{"formula": "indium gallium sulfide InGaS₃", "sg": "R32", "case": "Si on the Ga site, 1 of 6 replaced", "xc": "DFT (PBE)", "lattice parameter a [angstrom]": 6.444, "unit-cell edge length c [angstrom]": 17.37, "mean dopant–neighbour distance over the 6 closest atoms [angstrom]": 2.404, "change in cell volume per atom [%]": 0.273}
{"formula": "Ti-Ta-W compound TiTaW", "sg": "Imma", "xc": "DFT (PBEsol)", "lattice parameter a [angstrom]": 5.148, "length of lattice vector b [angstrom]": 5.268, "unit-cell edge length c [angstrom]": 7.363}